Computed values

InGaZnO₄ in the amorphous phase, H atom (neighbours Ga at 1.75 Å (which has 4 O), In at 2.00 Å (4 O); nearest O at 2.41 and 2.52 Å) at interstitial H (charge -1; as H on metal; nearest metals Ga at 1.8 Å, In at 2.0 Å, Zn at 2.3 Å, Ga at 2.9 Å and In at 3.2 Å) by LAK on r2SCAN geometries (remark: such values missed their lab check, which had only other elements; a learned potential made the glass; usually not the lowest form at this charge; includes a lasting rearrangement of the glass) → C_Q(²H) 0.053 MHz, asymmetry ηQ of the quadrupole coupling tensor 0.14